Simulation summary

formula	system	theory	remark	shortest N–In bond length at the defect (64-site supercell, single k-point) [angstrom]
zinc-blende InP	(N_P + V_P) complex, charge +1, C1 symmetry	PBEsol at r2SCAN's lattice	the structure may be metastable in r2SCAN	2.165